DFT results

When Ga2Al3As5 [Cm] is calculated with PET-OMat-S (machine-learned potential), the mean atomic volume is 23.7 Å³ per atom.
We ran PBE on a (0001) slab of Rh3W [P63/mmc] (d_slab = 8.7 Å) and found that its density of states N(E) averaged over approximately E_F ± 0.2 eV is 1.194 states/eV per atom.
We ran PBEsol on a (110) slab of ZnCdTe2 [I-42d] (d_slab = 6.7 Å) and found that its mean distance to the closest neighbouring atom is 2.631 Å, its film thickness t from the outermost nuclear positions is 5.010 Å and its minimum nearest-neighbour distance is 2.567 Å.
When a neutral Al vacancy in AlBN2 [P-4m2] (under -1.2% of biaxial strain in the (001) plane, 64-atom cell) is calculated with LDA, the net magnetic moment of the simulation cell (spin only) is 1 μB and the max. atomic spin moment m_s is 0.138 μB.
When the (110) surface of Pb2TeS [P4/mmm] (6.3 Å film) is calculated with r²SCAN (remark: doubtful: it includes the strain energy of another functional's geometry), the surface formation energy is 0.10 J/m2.
When a (001) slab of MoPt2-type Ni2V (d_slab = 18.8 Å) is calculated with PET-OMat-S (machine-learned potential), the surface formation energy is 2.52 J/m2.
When C_{i}⁰ in 4H-silicon carbide (periodic cell with 72 atoms) is calculated with PBE+D3, the net magnetic moment of the simulation cell (spin only) is 2 μB and the max. atomic spin moment m_s is 0.343 μB.
We ran LDA on a film, in (110) orientation, of BiNa (~12 Å thick ({100} of the parent cubic lattice), outermost Na replaced by Li) and found that its computed energy band gap is 0.00 eV.
When the (11-20) surface of Ge3C [P-6m2] (5.5 Å film) is calculated with PBE, the mean distance to the closest neighbouring atom is 2.123 Å, the film thickness t from the outermost nuclear positions is 4.748 Å and the minimum nearest-neighbour distance is 1.336 Å.
We ran EAM (force field) on NiCoFe2 [P4/mmm] (remark: doubtful: it relaxed to a cell whose proportions differ from the given one's by over 8%) and found that its bulk modulus B_0 is 157 GPa.
We ran PBEsol on V_{N}⁰ (next to 1 Ga and 3 In) in GaInN2 [P3m1] (periodic cell with 32 atoms) and found that its average outward movement of the atoms coordinating the defect site is -0.053 Å and its displacement d_max of the most displaced host atom is 0.154 Å.
We ran PET-OMat-S (machine-learned potential) on Si substituting for In (site 2 of 3) in GaIn3O6 [R3] (1 in 12) and found that its substitution energy is -1.79 eV.
When a (010) slab of ScYN2 [C2/m] (d_slab = 5.0 Å) is calculated with PBE, the mean distance to the closest neighbouring atom is 2.166 Å, the film thickness t from the outermost nuclear positions is 3.292 Å and the minimum nearest-neighbour distance is 2.038 Å.
We ran LDA on the (10-11) surface of hcp Cd [P63/mmc] (14.3 Å film) (remark: doubtful: it includes the strain energy of another functional's geometry) and found that its surface formation energy is 0.61 J/m2. Measurements on Cd (phase not stated) find a mean surface energy of 0.67 J/m² (573 K).
When Cu_{i}⁰ in zinc-blende gallium bismuthide (Ga-rich environment, 32 atoms per supercell) is calculated with PET-OMAD-S (machine-learned potential), the ΔE_f is 0.86 eV.
When Cu2Co8TaTi [R3m] is calculated with MACE-MPA-0 (machine-learned potential), the elastic stiffness coefficient c44 is 73.35 GPa and the Poisson's ratio ν_H in the Hill approximation is 0.330.